First-principles data

r2SCAN run on BaPd2Zn2 (I4/mmm) finished: Bader volume averaged over Ba sites = 25.3 Å3, Bader volume averaged over Pd sites = 22.2 Å3, Bader volume averaged over Zn sites = 17.4 Å3